Computed values

[GFN1-xTB (tight binding)] Ga3Al5As8 in P1: energy difference ΔE with respect to the Cm arrangement having 50% dissimilar-atom pairs = -1.487 meV/atom